[DFT-PBEsol] In4GaP3Sb2 in R3m, no. 160 (remark: without LO-TO splitting): highest phonon wavenumber at q = 0 (without LO–TO splitting) = 312 cm-1